substitutional chlorine impurity (Cl_O) in an amorphous oxide of In and Zn in the atomic ratio 2:1, at a host O position coordinated by Zn (1.87 Å), In (2.04 Å) and Zn (2.05 Å) before substitution | r²SCAN (remark: a learned potential made the glass; not checked against measurements; one site in one model; includes a lasting rearrangement of the glass) | Fermi level, counted upwards from the conduction band minimum, at which the ion takes two electrons and parts into a neutral O vacancy and a distant ion (charge +1) 1.34 eV